ULiNaBr6 (space group P-31c) | r²SCAN+U | modulus of the U atomic spin moment with SO coupling 1.85 Bohr magnetons | total spin moment M_spin with spin–orbit coupling (SOC) 1.90 μB per formula unit
InNb2Ta (space group P4/mmm) | r2SCAN | Nb NQCC (absolute value) 63.1 MHz | highest nuclear quadrupole resonance frequency of niobium 10.3 MHz | electric field gradient Vzz at In 4.36 ×10²¹ V/m² | In quadrupolar asymmetry parameter ηQ 0.00 | In NQCC (absolute value) 81.3 MHz | highest nuclear quadrupole resonance frequency of indium 13.6 MHz
NiGa2S4 (nickel gallium sulfide) (space group C2) | r2SCAN | DOS-weighted average of E − E_VBM over occupied S 3p states -3.06 eV
ScMgPt2Ga4 (space group Amm2) | r2SCAN | Mg NQCC (absolute value) 8.34 MHz | highest nuclear quadrupole resonance frequency of magnesium 2.23 MHz
Ni2Ag2SbO6 (space group C2/m) | r²SCAN+U | D(EF) with spin-orbit interaction 0.31 per eV per atom
Ga2Pt2Pd3 (space group C2/m) | r2SCAN | absorptive part ε2 of the interband dielectric function averaged from 800 to 2500 nm 32
YZrSb (space group I4/mmm) | r²SCAN+rVV10 | avg. Bader vol. (Y) 17.9 Å^3 | avg. Bader vol. (Zr) 20.4 Å^3 | avg. Bader vol. (Sb) 37.1 Å^3
CmNiPb (space group Pnma) | r2SCAN | heat of formation -0.38 eV per atom
Cr8Mn3CuSe16 (space group R3m) | r2SCAN | heat of formation -0.85 eV per atom
NaCrP2O7 (sodium chromium pyrophosphate) (space group P21/c) | HSE06 | calculated direct band gap 5.22 eV
CdThAsN (space group R-3m) | r2SCAN | m*_DOS (electrons) 0.37 m₀ | 300 K effective density of conduction-band states NC 5.6e+18 cm^-3 | spacing of the two lowest CBs 1.26 eV | mh 0.59 m₀ | hole density-of-states effective mass 1.2 m₀ | 300 K effective density of valence-band states NV 3.4e+19 cm^-3
RbZn2(BO3)Br2 (space group R32) | r2SCAN | electric field gradient Vzz at Rb -0.162 ×10²¹ V/m² | Rb quadrupolar asymmetry parameter ηQ 0.00 | Rb NQCC (absolute value) 0.523 MHz | highest nuclear quadrupole resonance frequency of rubidium 0.261 MHz | electric field gradient Vzz at Zn 1.94 ×10²¹ V/m² | Zn quadrupolar asymmetry parameter ηQ 0.00
In5MgLa2 (space group I4/mmm) | r2SCAN | interband ε2 at 3 eV 7.0 | interband ε2 at 5 eV 8.5
Cs3B12H12Cl (space group R-3m) | r2SCAN | DOS-weighted average of E − E_VBM over occupied Cl 3p states -0.17 eV
AgSn3Cl7 (space group P21) | r²SCAN+rVV10 | electric field gradient Vzz at Ag -7.04 ×10²¹ V/m² | Ag quadrupolar asymmetry parameter ηQ 0.50
V2Al3 (space group P4/m) | r2SCAN | V 3d electron count per atom (filled states) 4.1 | occupied V 3d band center relative to the Fermi level -1.73 eV | Al 3p electron count per atom (filled states) 2.3 | occupied Al 3p band center relative to the Fermi level -3.93 eV